Computed values

| Formula | Space group | Method | Near-Fermi-level density of states (DOS, window half-width ≈ 0.2 eV) [states/eV per atom] |
|---|---|---|---|
| Hf3ScSb2 | P-4m2 | HSE06 hybrid DFT | 0.603 |